DFT results

The (011) surface of Y6Te2S (P21/c) was studied in r2SCAN, where its vacuum work function equals 3.2 eV.
Within r2SCAN+U, LiMnTiO4 (P4322) is found to have an average volume per atom of 11 A^3/atom.
brüggenite (Ca(IO3)2·H2O) was studied in r2SCAN0, where its clamped-ion dielectric permittivity ε(∞) equals 3.02, its lowest zone-center optical phonon frequency equals 38 cm^-1 and its frequency of the highest optical mode at the Γ point (LO–TO splitting included) equals 3763 cm^-1.
Within HSE06, Li2Ti7Nb6O30 (P3) is found to have an average volume per atom of 12 A^3/atom.
Within r2SCAN+rVV10, the (320) face of ZnBeO2 (Pna21, orthorhombic) is found to have a surface energy per unit area of 1.5 J/m².
The (010) face of Pr2GeAs (Cmcm, orthorhombic) was studied in r2SCAN, where its surface energy per unit area equals 0.8 J/m².
Within r2SCAN+D4, Sb2Te2S (R-3m) is found to have an average volume per atom of 30 A^3/atom.
MgFe2PdO6 (R3, rhombohedral) was studied in r2SCAN, where its total magnetic moment per atom equals 0.0 Bohr magnetons per atom.
PbCd2O4 (Pbam, orthorhombic) was studied in r2SCAN, where its total magnetic moment per atom equals 0.0 Bohr magnetons per atom.
Fe14CoGe (Cmmm, orthorhombic) was studied in r2SCAN, where its bulk modulus B equals 174 GPa.
Within r2SCAN+rVV10, CaIn2Bi (P4/mmm, tetragonal) is found to have a calculated density of 7.24 g/cm^3, an energy above the lowest-energy combination of other phases of 38 meV per atom, an atomization energy per atom of 2.97 eV per atom and a DOS at EF of 0.38 per eV per atom.
Within r2SCAN, Cu2HgSiTeS3 (Cm) is found to have a phonon thermal conductivity κph in the direction where it is highest, from the Boltzmann equation with r2SCAN at 300 K of 1.10 W m-1 K-1.
Within G0W0 with spin-orbit coupling, orthorhombic SrSnO3 (Pnma, orthorhombic) is found to have a computed E_gap of 4.1 eV. In experiments on it, the band gap is 4.16 eV.
Within r2SCAN, Sm2PdGa3 (Cm, monoclinic) is found to have a bulk modulus B of 85 GPa.
SrCa3O4 (Pm-3m, cubic) was studied in r2SCAN, where its clamped-ion permittivity ε∞ computed with the r2SCAN functional equals 3.53.
LiRa3Zr5Ta3O21 (Cmc21, orthorhombic) was studied in TASK, where its computed TASK lowest direct band gap minus fundamental band gap equals 0.00 eV.
Zn3TeSe2 (Cc, monoclinic) was studied in strained cells' levels (r2SCAN, without spin-orbit coupling), where its deformation potential constant for holes equals 2.3 eV.
Within HSE06, Ba3SnN (P63/mmc, hexagonal) is found to have an average volume per atom of 35 A^3/atom.
YMgO (Cmce, orthorhombic) was studied in r2SCAN, where its smallest principal value of ħω_p equals 0.33 eV, its ratio of the second-largest to the largest principal plasma energy equals 0.93, its integrated solar absorptance A_sol of an optically flat surface equals 32 %, its light transmittance τv of a layer of thickness 200 nm under daylight illumination equals 0.00 %, its −ε′/ε″ (555 nm) equals 0.21 and its reflectivity at 555 nm equals 70 %.
Within r2SCAN, wurtzite MgSe (P63mc) is found to have a G-modulus of 17 GPa and a Young's modulus (Y) of 47 GPa.
Within r2SCAN, Y5In3 (P63/mcm) is found to have an E_f of -0.5 eV per atom.
Pr2Ti2O7 (Fd-3m, cubic) was studied in r2SCAN, where its bulk modulus B equals 195 GPa.
pyrochlore Y2Ru2O7 was studied in r2SCAN, where its E_f equals -2.5 eV per atom.
Cd4Te3S (Pmm2, orthorhombic) was studied in r2SCAN+rVV10, where its phonon thermal conductivity κph in the direction where it is highest, from the Boltzmann equation with r2SCAN at 300 K equals 3.64 W m-1 K-1.